At the SevenNet-l3i5 (machine-learned potential) level, Y3Cu4Zn2 [C2/m, no. 12] shows a shear modulus (Hill average) of 19.88 GPa, a Young's modulus (Hill average) of 54.80 GPa, a Poisson's ratio (Hill average) of 0.378, a longitudinal speed of sound in a polycrystal of 4.001 km/s, a transverse speed of sound in a polycrystal of 1.771 km/s and an elastic Debye temperature of 223.2 K.
At the PET-MAD-S 1.6 (machine-learned potential) level, SrCa2Ga2 [I4/mmm, no. 139] shows a shear modulus (Hill average) of 15.94 GPa, a Young's modulus (Hill average) of 41.08 GPa, an elastic constant C11 of 41.42 GPa, an elastic constant C12 of 25.78 GPa, an elastic constant C13 of 22.58 GPa and an elastic constant C33 of 73.40 GPa.
According to SevenNet-0 (machine-learned potential), Ca2Hf3ZrIr4 [C222, no. 21] has a shear modulus (Hill average) of 22.37 GPa, a Young's modulus (Hill average) of 63.09 GPa, a highest zone-centre vibration of the computed cell of 177.6 cm⁻¹, an energy of mixing from CaHf2Ir2 and CaZr2Ir2 in the I4/mmm structure of -0.221 meV/atom, a Poisson's ratio (Hill average) of 0.410 and a longitudinal speed of sound in a polycrystal of 3.657 km/s.
According to PBEsol, Sr2Ca2SiGe [Imma, no. 74] has a shear modulus (Hill average) of 20.07 GPa, a Young's modulus (Hill average) of 50.28 GPa, a highest zone-centre vibration of the computed cell of 250.2 cm⁻¹, an energy of mixing from SrCaGe and SrCaSi in the P4/nmm structure of 0.162 meV/atom, a Poisson's ratio (Hill average) of 0.253 and a longitudinal speed of sound in a polycrystal of 4.327 km/s.
At the PET-MAD-S 1.6 (machine-learned potential) level, Ca2Sc3Se6 [C2/m, no. 12] shows a shear modulus (Hill average) of 37.26 GPa, a Young's modulus (Hill average) of 89.97 GPa, a Poisson's ratio (Hill average) of 0.207, a longitudinal speed of sound in a polycrystal of 4.886 km/s, a transverse speed of sound in a polycrystal of 2.969 km/s and an elastic Debye temperature of 335.8 K.
According to PBEsol, RbKPtTe2 [Imm2] has a shear modulus (Hill average) of 10.12 GPa, a Young's modulus (Hill average) of 26.71 GPa, a Poisson's ratio (Hill average) of 0.319, a longitudinal speed of sound in a polycrystal of 2.567 km/s, a transverse speed of sound in a polycrystal of 1.323 km/s and an elastic Debye temperature of 137.5 K.
According to PET-OMat-S (machine-learned potential), Pt4Co3NiGa4 [P-1, no. 2] has a shear modulus (Hill average) of 56.93 GPa, a Young's modulus (Hill average) of 153.8 GPa, a highest zone-centre vibration of the computed cell of 227.9 cm⁻¹, an energy of mixing from PtNiGa and PtCoGa in the C2/m structure of 6.072 meV/atom, a Poisson's ratio (Hill average) of 0.350 and a longitudinal speed of sound in a polycrystal of 4.341 km/s.
According to MACE-MPA-0+D3(BJ) (machine-learned potential), Cd2Zn6SeSTe6 [Cm] has a shear modulus (Hill average) of 18.47 GPa, a Young's modulus (Hill average) of 49.54 GPa, a highest zone-centre vibration of the computed cell of 280.5 cm⁻¹, an energy of mixing from CdZn3SeTe3 and CdZn3STe3 in the R3m structure of -0.375 meV/atom, a Poisson's ratio (Hill average) of 0.341 and a longitudinal speed of sound in a polycrystal of 3.729 km/s.
At the PBEsol level, spinel magnesium gallate shows a shear modulus (Hill average) of 77.78 GPa, a Young's modulus (Hill average) of 203.4 GPa, an elastic constant C11 of 236.4 GPa, an elastic constant C12 of 146.4 GPa, an elastic constant C44 of 112.2 GPa and a Poisson's ratio (Hill average) of 0.308. In the lab, MgGa2O4 (Fd-3m) shows a C11 of 280.18 GPa (spinel, single crystal, 295 K, resonant ultrasound spectroscopy), a C12 of 148.02 GPa (spinel, single crystal, 295 K, resonant ultrasound spectroscopy) and a C44 of 129.9 GPa (spinel, single crystal, 295 K, resonant ultrasound spectroscopy).
According to PBEsol, In3Ga3PAs5 [Cm, no. 8] has a shear modulus (Hill average) of 33.04 GPa, a Young's modulus (Hill average) of 84.26 GPa, a Poisson's ratio (Hill average) of 0.275 and a Vickers hardness (empirical estimate) of 4.990 GPa.
At the PET-OMAD-S (machine-learned potential) level, Mo3WOs2Te8 [P1, no. 1] shows a shear modulus (Hill average) of 21.27 GPa, a Young's modulus (Hill average) of 55.12 GPa, a highest zone-centre vibration of the computed cell of 268.1 cm⁻¹, an energy of mixing from Mo2OsTe4 and W2OsTe4 in the P-1 structure of -0.007 meV/atom, a Poisson's ratio (Hill average) of 0.296 and a longitudinal speed of sound in a polycrystal of 2.852 km/s.
According to r²SCAN, NbIrPb [F-43m, no. 216] has a shear modulus (Hill average) of 60.51 GPa, a Young's modulus (Hill average) of 162.5 GPa, an elastic constant C11 of 254.5 GPa, an elastic constant C12 of 131.3 GPa, an elastic constant C44 of 59.80 GPa and a Poisson's ratio (Hill average) of 0.343.
At the PBEsol level, NbV2W9 [Immm, no. 71] shows a shear modulus (Hill average) of 129.9 GPa, a Young's modulus (Hill average) of 339.4 GPa, a highest zone-centre vibration of the computed cell of 281.3 cm⁻¹, an energy of mixing from VW3 and NbW3 in the Fm-3m structure of 9.584 meV/atom, a Poisson's ratio (Hill average) of 0.306 and a longitudinal speed of sound in a polycrystal of 5.280 km/s.
According to SevenNet-l3i5 (machine-learned potential), RuNi4Al5 [C2/m] has a shear modulus (Hill average) of 47.93 GPa, a Young's modulus (Hill average) of 131.6 GPa, a Poisson's ratio (Hill average) of 0.373, a longitudinal speed of sound in a polycrystal of 6.139 km/s, a transverse speed of sound in a polycrystal of 2.760 km/s and an elastic Debye temperature of 400.2 K.
At the Stillinger-Weber (force field) level, Cd4ZnS4Te [R3m, no. 160] shows a shear modulus (Hill average) of 35.00 GPa, a Young's modulus (Hill average) of 89.67 GPa, an elastic constant C11 of 122.4 GPa, an elastic constant C12 of 45.80 GPa, an elastic constant C13 of 40.36 GPa and an elastic constant C33 of 116.7 GPa.
According to PET-OMat-S (machine-learned potential), Ir2SbAsS2 [P21] has a shear modulus (Hill average) of 88.11 GPa, a Young's modulus (Hill average) of 219.3 GPa, a highest zone-centre vibration of the computed cell of 365.8 cm⁻¹, an energy of mixing from IrSbS and IrAsS in the P213 structure of 27.72 meV/atom, a Poisson's ratio (Hill average) of 0.244 and a longitudinal speed of sound in a polycrystal of 5.105 km/s.